DFT results

hydroxyl-covered monoclinic HfO₂(1̄11) with OH densities of 2.3 nm⁻² (terminal) and 2.3 nm⁻² (bridging), surface Hf atom (bonded to 6 O, and to O of the adsorbate; 1.6 Å below the adsorbate-free surface's top heavy atom; one of 2 alike) beside the adsorbed product of the step O-H* + Si(OEt)4 → O-Si(OEt)3* + EtOH, areal coverage of 0.76 per square nanometer by PBEsol ΔSCF on r2SCAN+rVV10 geometries (remark: its lab check passed, but had no case like this; its calibration, in a metal, may not carry over; the product may have lower forms; less sure for a transition metal in a compound) -> hafnium 4f7/2 ionisation energy referred to the adsorbate-free surface's vacuum level after calibration against a single measured line 21.14 eV